Calculated properties

Formula; Space group; Case; Method; Result
SrMg2PtGa; -; (100)-cut slab, ca. 9 Å thick, outermost gallium exchanged for silicon; PBEsol; "nearest-neighbor distance averaged over all atoms 2.662 angstrom; out-of-plane distance between the outermost atoms 6.560 angstrom; nearest-neighbour distance from a substitution site to the rest of the slab 2.316 angstrom"
Ba5Zn4Ga(110) surface; P4/mmm, no. 123; 11.3 Å slab; r2SCAN; "nearest-neighbor distance averaged over all atoms 3.344 angstrom; geometric slab thickness excluding atomic radii 8.828 angstrom; shortest interatomic distance d_min 3.322 angstrom"
CaMgAuAl(001) surface; C2/m, no. 12; 15.1 Å slab; r2SCAN; "nearest-neighbor distance averaged over all atoms 2.722 angstrom; geometric slab thickness excluding atomic radii 14.21 angstrom; shortest interatomic distance d_min 2.579 angstrom"
BaIr2Sn2; I4/mmm; (101) surface, 4.2 Å film; r2SCAN; "nearest-neighbor distance averaged over all atoms 2.739 angstrom; geometric slab thickness excluding atomic radii 4.047 angstrom; shortest interatomic distance d_min 2.565 angstrom"
YBO2Se(100) surface; Cmc21, no. 36; 5.6 Å slab; HSE06; "nearest-neighbor distance averaged over all atoms 1.803 angstrom; geometric slab thickness excluding atomic radii 3.095 angstrom; shortest interatomic distance d_min 1.320 angstrom"
Ga5NP3As; R3m; (11-20) surface, 5.6 Å film; r2SCAN; "nearest-neighbor distance averaged over all atoms 2.213 angstrom; geometric slab thickness excluding atomic radii 4.533 angstrom; shortest interatomic distance d_min 1.863 angstrom"
V7Ge(100) surface; I4/mmm, no. 139; 8.4 Å slab; r2SCAN; "nearest-neighbor distance averaged over all atoms 2.469 angstrom; geometric slab thickness excluding atomic radii 6.673 angstrom; shortest interatomic distance d_min 2.419 angstrom"
MgAgAs-type LuPtSb(110) surface; -; 9.1 Å slab; PBEsol; "nearest-neighbor distance averaged over all atoms 2.715 angstrom; geometric slab thickness excluding atomic radii 7.136 angstrom; shortest interatomic distance d_min 2.639 angstrom"
Rb2NiBr5(100) surface; I4mm, no. 107; 7.4 Å slab; HSE06; "nearest-neighbor distance averaged over all atoms 2.675 angstrom; geometric slab thickness excluding atomic radii 6.775 angstrom; shortest interatomic distance d_min 2.365 angstrom"
Li2ZnSi(110) surface; F-43m, no. 216; 4.2 Å slab; PBEsol; "nearest-neighbor distance averaged over all atoms 2.485 angstrom; geometric slab thickness excluding atomic radii 2.630 angstrom; shortest interatomic distance d_min 2.411 angstrom"
Pb5STe4; C2/m; (010) surface, 6.7 Å film; HSE06; "nearest-neighbor distance averaged over all atoms 2.949 angstrom; geometric slab thickness excluding atomic radii 4.661 angstrom; shortest interatomic distance d_min 2.625 angstrom"
IrRhNi2Al4(11-20) surface; R-3m, no. 166; 10.4 Å slab; r2SCAN; "nearest-neighbor distance averaged over all atoms 2.487 angstrom; geometric slab thickness excluding atomic radii 8.520 angstrom; shortest interatomic distance d_min 2.419 angstrom"